MoW2O9 (space group P-3m1) | PET-OMAD-S (machine-learned potential) (remark: doubtful: the cell and its end members may not have kept one structure) | alloy formation enthalpy from the Pm-3m parent compounds WO3 and MoO3 1.283 meV atom⁻¹